Calculated properties

Within HSE06 hybrid DFT, ordered Mg0.25Cd0.75B2 (No. 191) (remark: doubtful: it includes the strain energy of another functional's geometry) is found to have a formation energy referenced to the P6/mmm phases of MgB2 and CdB2 of 7.586 meV per atom.